We ran r2SCAN-D4//ωB97X-D3(BJ) on the gas-phase dissociation SiF3(OCH2CF3) → SiF3 + OCH2CF3 (remark: not checked against measurements) and found that its bond cleavage energy at 0 K is 5.05 eV. We ran ωB97M-V/SMD//B3LYP-D4 with no outer waters on aqueous [RuF3(OH)2(H2O)]⁻ (octahedral, triplet) and found that its energy of the highest occupied molecular orbital is -9.381 eV, its E$_{LUMO}$ (possibly a diffuse state) is -0.730 eV, its solvation energy from a continuum solvent model is -342.2 kJ/mol and its dipole moment about the center of mass is 7.10 D. When the aq. reaction producing GeH$_{3}$(OH) + GeCl$_{2}$(OH)$_{2}$ from H$_{2}$O + GeCl$_{2}$(OH)(OGeH$_{3}$) (1 molar in pure water, molecules treated as undissociated, explicit solvent omitted) is calculated with LC-ωPBE-D3(BJ)/SMD//B3LYP-D4 (remark: checked against only a few measurements), the ΔG of reaction (25 °C) is 1.0 kJ/mol. We ran PBEsol at r2SCAN's lattice on an O interstitial paired with a H interstitial in diamond cubic elemental silicon (charge -1, Cs symmetry, local vibrational mode: the highest of 5, mainly a stretch of Si-H) and found that its harmonic frequency calculated in the 64-atom host supercell with one k-point is 1264 cm-1. We ran HSE06 on r2SCAN geometries on an In atom (bonded to 6 O; 2.64 Å from the defect) at interstitial H (charge +1; as a hydroxyl; nearest metals In at 2.3 Å, In at 2.6 Å, In at 2.7 Å, In at 2.7 Å and Ga at 3.0 Å) in non-crystalline In–Ga–Zn oxide with [In]:[Ga]:[Zn] = 2:2:1 (remark: such values missed their lab check, which had only other elements; a learned potential made the glass; includes a lasting rearrangement of the glass) and found that its ¹¹⁵In nuclear quadrupole coupling constant (C_Q) is -173 MHz. We ran r2SCAN+rVV10//rev-vdW-DF2 on an overlayer of CO on Al-terminated Al$_{3}$Ta(110) (1.4 nm² of surface per periodic cell) (remark: not checked against measurements) and found that its average E$_{ads}$ at 0.7 adsorbates/nm², negative for exothermic adsorption is -0.94 eV, its average E$_{ads}$ at 2.2 adsorbates/nm², negative for exothermic adsorption is -0.89 eV, its average E$_{ads}$ at 4.3 adsorbates/nm², negative for exothermic adsorption is -0.83 eV, its average E$_{ads}$ at 6.5 adsorbates/nm², negative for exothermic adsorption is -0.85 eV, its average E$_{ads}$ at 8.6 adsorbates/nm², negative for exothermic adsorption is -0.83 eV and its average E$_{ads}$ at 10.8 adsorbates/nm², negative for exothermic adsorption is -0.81 eV. We ran ωB97M-V//ωB97X-D3(BJ) on gaseous GaMe3(PH3) (name: trimethyl(phosphine)gallium) (remark: the ion is at best metastable) and found that its H 1s character of the added electron's orbital in the geometry-optimised anion is 35 %, its P 3p character of the added electron's orbital in the geometry-optimised anion is 23 %, its Ga 4p character of the added electron's orbital in the geometry-optimised anion is 12 %, its C 2p character of the added electron's orbital in the geometry-optimised anion is 6 %, its Ga 4s character of the added electron's orbital in the geometry-optimised anion is 4 % and its fraction of the excess-electron orbital not spanned by the occupied free-atom shells at the anion equilibrium geometry is 14 %. We ran r2SCAN+rVV10 on the reaction O-H* + SiMe3(NMe2) + MeNH2 → O-SiMe3* + HNMe2 + MeNH2 (first ligand exchange) on α-cristobalite SiO$_{2}$(101) terminated by 4.9 non-geminal single silanol groups per nm² (cell cross-section 1.63 nm² parallel to the surface) (remark: not checked against measurements) and found that its coadsorption energy E$_{co}$-ads of both molecules before they react, negative if bound is -1.81 eV, its overall reaction energy, from separated reactants to separated products is -0.86 eV, its best-site reaction energy including product desorption, from separated reactants to separated products (best of the sites found) is -1.01 eV, its E(adsorbed products) − E(separated reactants), before desorption is -1.51 eV and its energy cost of releasing both volatile products from the surface into the gas phase is 0.64 eV.